Simulation summary

As measured, CdSe (wurtzite, P63mc) has an ionisation energy of 6.62 eV (photothreshold). Calculations on the (10-10) surface of cadmoselite (CdSe) (d_slab = 11.4 Å) with PBE yield an IP of 5.71 eV.